DFT results

| Crystal | Space group | Method | Result |
|---|---|---|---|
| TiCuGa | Imma, #74 | r2SCAN meta-GGA | volume magnetization μ0M 0.35 T; spin polarization at the Fermi level 7 % |
| Sr2MgGa | Fm-3m, #225 | r2SCAN meta-GGA | volume-normalised absorption cross-section of a small spherical particle in water over 400–700 nm 28 μm²/μm³; volume-normalised absorption cross-section of a small spherical particle in water over 700–1350 nm 7.0 μm²/μm³ |
| Sc2Ni3Si2 | Pbam, #55 | r2SCAN meta-GGA | reflectance at 450 nm 48 %; reflectance at 550 nm 53 %; reflectance at 633 nm 56 %; reflectance at 650 nm 56 % |
| Zr6MoIn5 | P2/m | r2SCAN meta-GGA | real part of the dielectric function at 633 nm 4.0; imaginary relative permittivity (2nk) at 633 nm 24 |